Computed values

When Sb at the Se position in Cs1 H1 Se1 (#160) (sublattice concentration 1/16) is calculated with HSE06, the calculated largest gap near E_F is 1.460 eV, the calculated energy gap between occupied and unoccupied states is 1.089 eV and the total spin moment m_s of the cell is 1 μ_B.

When a neutral In monovacancy (site 1 of 3) in Au4 In5 Sn3 (#42) (supercell of 24 atoms) is calculated with r2SCAN, the mean radial displacement of the defect's first coordination shell (positive outward) is 0.085 Å and the maximum displacement of a host atom from its unrelaxed position is 0.250 Å.

When neutral antisite Pt on the Si sublattice (8-fold site) in Al1 Mg2 Pt4 Si3 (#115) (40-atom supercell, referenced to the pure elements) is calculated with r2SCAN, the E_form is -1.06 eV.

When the (110) facet of Au1 Ge1 Zn1 (#216) (10.7 Å thick) is calculated with LDA, the mean density of states in a window of roughly ±0.2 eV centred on E_F is 0.280 states/eV per atom.

We ran r2SCAN on NaTlO2 (I41/amd) and found that its calculated band gap is 1.05 eV.

We ran vdW-DF-C09 on Au2Ag3 (C2/m) (remark: doubtful: the k-mesh, or the interpolation on it, may be too coarse) and found that its mean density of states in a window of roughly ±0.4 eV centred on E_F is 0.259 states/eV per atom.

When the (11-20) surface of KMgSbCl6 (P312) (10.0 Å film) is calculated with PBEsol, the calculated minimum vertical band gap is 3.146 eV.

We ran mBEEF on a neutral O monovacancy in Ba1 Cu1 O2 (#152) (36-atom supercell, referenced to the pure elements) (remark: doubtful: it includes the strain energy of another functional's geometry) and found that its E_form is 2.05 eV.

We ran PET-OMat-S (machine-learned potential) on C2 Nb1 Si1 (#31) and found that its volume is 12.3 Å3/atom.

When Cu9 Ni3 Y1 (#2) is calculated with PBEsol, the mean density of states in a window of roughly ±0.4 eV centred on E_F is 0.528 states/eV per atom.

We ran r2SCAN on Al3 Ga2 In3 N8 (#35) and found that its lattice parameter a is 6.552 Å, its lattice parameter b is 6.555 Å and its cell parameter along the c axis is 9.279 Å.

When the (110) facet of Ge1 Te2 (#122) (20.5 Å thick) is calculated with SCAN+rVV10, the calculated minimum vertical band gap is 0.261 eV.

When the (010) facet of Cd4 Hg1 S4 Se1 (#44) (8.3 Å thick) is calculated with optB88-vdW, the calculated band gap is 1.14 eV.

We ran HSE06+D3 on Ga3 In1 Se4 (#10) and found that its lattice parameter a is 6.633 Å, its lattice parameter b is 3.821 Å, its cell parameter along the c axis is 16.66 Å, its ρ_calc is 5.033 g/cm³, its average nearest-neighbor distance ⟨d_NN⟩ is 2.478 Å and its β (conventional cell) is 90.26 degrees.

We ran EAM (force field) on TaAl6 (I4/mmm) (remark: doubtful: it relaxed to a cell whose proportions differ from the given one's by over 8%) and found that its volume is 16.9 Å3/atom.

When neutral antisite Au on the Sc sublattice in Au4 Sc1 V1 (#123) (supercell of 24 atoms) is calculated with PBEsol+DMFT, the largest paramagnetic-state d-shell local moment at long times is 2.615 μ_B and the maximum short-time (τ = 0) d-shell moment is 2.995 μ_B.